DFT results

Task: estimate the PBEsol on HSE06 geometries result for substitutional vanadium on the Al site in α-Al2O3 (R-3c, #167) (charge -1, spin 3/2, about C3 symmetry, nucleus: Al with 6 O at 1.88 to 1.96 Å, 2.63 Å from the atom with the most spin) (remark: the isotropic part lacks core polarization).
Answer: isotropic ²⁷Al hyperfine coupling a -1.13 MHz and axial ²⁷Al hyperfine coupling b (A∥ = a + 2b) 1.03 MHz

Q: What does r2SCAN on HSE06 geometries give for the (Zn_{Al}–Ge_{Al}) defect complex in 2H-AlN (charge +1, spin 1/2, about C1 symmetry, nucleus: Al with 4 N at 1.87 to 1.90 Å, 1.9 Å from the atom with the most spin, the higher in isotropic coupling's size of 2 such) (remark: the isotropic part lacks core polarization)?
A: The isotropic ²⁷Al hyperfine coupling a is -21.6 MHz and the axial ²⁷Al hyperfine coupling b (A∥ = a + 2b) is 0.68 MHz.